ZnGe₂O₅ (C2/c) was studied in PBEsol, where its cell volume per atom equals 11 Å^3/atom.
Within TM, Au12InSn2 (I4/m) is found to have a DOS near E_F (about ±0.4 eV) of 0.272 states/eV per atom.
copper manganese oxide (CuMnO₂) (P-1) (ε_biax = +2% in the (001) plane, all other strains zero) was studied in r2SCAN, where its calculated band gap equals 0.9 eV.
Ta4NbFe (C2/m) was studied in PBEsol, where its cell volume per atom equals 16 Å^3/atom.
Within r2SCAN+rVV10, tungsten vanadium sulfide (WV₂S₆) (C2/m) is found to have a DOS near E_F (about ±0.2 eV) of 0.378 states/eV per atom.
iron osmium boride (Fe₂OsB₃) (R32) was studied in PET-OMat-S (machine-learned potential) (remark: without LO-TO splitting), where its highest Γ-point phonon frequency equals 667 cm⁻¹.
Within MACE-MPA-0 (machine-learned potential), sodium neodymium oxide (NaNdO₂) (R-3m) (3 GPa) is found to have a cell volume per atom of 15 Å^3/atom.
Within PBEsol+SOC, NpAlGa intermetallic (P6/mmm) (ε_biax = +3.6% in the (0001) plane, all other strains zero) is found to have a total magnetic moment per atom of 1.1 μ_B/atom.
Within HSE06, Sr₂CdSeO₆ (Fm-3m) (at the lattice parameters of Ba₂CdSeO₆) is found to have an average nearest-neighbor distance ⟨d_NN⟩ of 2.074 angstrom and an avg. NN distance at the Sr site (12 neighbors) of 2.896 angstrom.
Within PBEsol+U, strontium platinum oxide (SrPtO₃) (P6₃/mmc) is found to have a calculated minimum direct energy gap of 2.021 eV.
Experiment gives unstrained Fe3Al (Fm-3m) a band gap of 0 eV (metallic, no gap). Within PBEsol, Fe₃Al intermetallic (I4/mmm) (under biaxial strain of -1% in the (001) plane) is found to have a calculated band gap of 0.0 eV.
Within HSE06, Sc₂HfZr₃Zn₆ intermetallic (I4mm) (under biaxial strain of -2% in the (001) plane) is found to have a calculated band gap of 0.0 eV.
Within r2SCAN, Sr2C3 (Pnnm) is found to have a hole effective mass m_h* harmonically averaged over directions of 1.448 m_0.
LaRh₂Ga₂ intermetallic (P4/nmm) was studied in PET-OMat-S (machine-learned potential), where its bulk modulus K equals 111 GPa.
Within PBEsol, BaSr3O4 (Cmmm) is found to have a hole effective mass m_h* harmonically averaged over directions of 1.123 m_0.
Within TPSSh, C4H5F3O3 (P-1) (at 1.5 GPa) is found to have a calculated band gap of 6.2 eV.
Experimentally, unstrained CaTiO3 (orthorhombic perovskite, Pnma) has a smallest direct gap of 3.5 eV (Gamma-Gamma, approximate). Within PBEsol, calcium titanium oxide (CaTiO₃) (I4/m) (at the lattice parameters of PbTiO₃) is found to have a calculated minimum direct energy gap of 2.962 eV.
LaMnNP (P4/nmm) (under biaxial strain of +1.5% in the (001) plane) was studied in HSE06, where its DOS near E_F (about ±0.2 eV) equals 0.097 states/eV per atom, its spin polarisation of the electronic states near the Fermi level equals 17.59 % and its maximum local spin moment equals 2.074 μB.
Hg2Zn5S7 (I-4m2) (-3% biaxial strain in the (001) plane) was studied in Stillinger-Weber (force field), where its energy relative to the unstrained structure equals 9.077 meV per atom and its mean in-plane stress σ_∥ (positive = tensile) equals -2.161 GPa.
vanadium selenide (V₅Se₂) (I4/mmm) was studied in r2SCAN+SOC (remark: doubtful: it includes the strain energy of another functional's geometry), where its E_f equals -0.4 eV atom⁻¹.
Within rVV10, CH₄N₂O (P2₁2₁2) (1 GPa) is found to have a min. optical phonon freq. at Γ (imag. as negative) of 93.50 cm⁻¹.
BiAgSeTe (R-3m) was studied in PBEsol, where its calculated band gap equals 0.3 eV.
Rh3Co2 (R-3m) was studied in MACE-MPA-0 (machine-learned potential), where its E_f equals 0.1 eV atom⁻¹.
Within PBEsol, Mn₂AlGa intermetallic (P4/mmm) is found to have a density ρ of 6.949 g cm⁻³, an average nearest-neighbor distance ⟨d_NN⟩ of 2.523 angstrom, a lattice parameter a of 4.191 angstrom, a cell length c of 2.811 angstrom and an avg. NN distance at the Ga site (8 neighbors) of 2.523 angstrom.
Measurements on MoS2 (molybdenite, P63/mmc) find a refractive index of 4.7 (at 589.3 nm). molybdenum sulfide (MoS₂) (P-6m2) was studied in r2SCANh, where its lowest photon energy hν with α ≥ 10 μm⁻¹ equals 2.341 eV, its optical reflectance for 589 nm light equals 35.06 %, its refractive index at a wavelength of 589 nm equals 3.903, its extinction coefficient at 589 nm equals 0.024, its refractive index at a wavelength of 193 nm equals 2.359 and its extinction coefficient at 193 nm equals 2.442.
Within optPBE-vdW, Mn3Hg3S4Te2 (P3m1) is found to have a total magnetic moment per atom of 1.2 μ_B/atom.
Hf7AlN2 (Fm-3m) was studied in HSE06, where its bulk modulus K equals 158 GPa.
Within SevenNet-0 (machine-learned potential), Cu7Cd (Fm-3m) is found to have an E_f of 0.1 eV atom⁻¹.
Within r2SCAN+rVV10, tantalum niobium carbide (TaNb₄C₅) (R-3m) (6 GPa) is found to have a DOS near E_F (about ±0.2 eV) of 0.364 states/eV per atom.
Within r2SCAN+D3(BJ)-ATM, lithium tin fluoride (Li₂SnF₆) (P321) (under biaxial strain of -1% in the (10-10) plane) (remark: doubtful: the cell may not be fully relaxed) is found to have a conduction-band effective mass of 0.77 m_0.
As measured, unstrained SnO2 (rutile, P42/mnm) has a band gap of 3.5 eV. Within GW (G₀W₀@r2SCAN), tin oxide (SnO₂) (C2/m) (at the lattice parameters of PbO₂) is found to have a calculated minimum direct energy gap of 1.674 eV.
Within PBEsol, BiSeO (I4/mmm) (remark: doubtful: the gap is so narrow that the bands may be inverted) is found to have a hole effective mass m_h* harmonically averaged over directions of 0.588 m_0.